{"compound": "YPd3Al2", "space_group": "P6/mmm", "method": "r2SCAN meta-GGA", "yttrium 4d occupation number per atom": 1.9, "Y 4d-band center vs. E_F (occupied states) [eV]": -2.54, "palladium 4d occupation number per atom": 9.3, "Pd 4d-band center vs. E_F (occupied states) [eV]": -3.83, "aluminum 3p occupation number per atom": 2.2, "Al 3p-band center vs. E_F (occupied states) [eV]": -3.53}